P_C at a C dangling-bond site backed by three Si atoms near the SiO2/4H-SiC{0001} interface (in the 4H-SiC, 0.9 Å away from interface 2 with SiO2, C face (000-1)) was studied in r²SCAN (remark: one site in one model; not checked against measurements), where its passivation reaction energy (negative if exothermic) exchanging atoms with black P and graphite (Fermi level at mid-gap of 4H-SiC) equals -0.96 eV.